Computed values

When a Cl atom (in Cl2MoO; bonded to Mo) of the adsorbed product of the step MoO2Cl2 → MoOCl2* + O* on pristine Co(0001) (θ = 1.19 nm⁻²) is calculated with r2SCAN+rVV10 (remark: the product may have lower forms), the Cl–Mo bond length is 2.27 angstrom and the vertical position with respect to the top non-H surface atom prior to adsorption is 3.5 angstrom.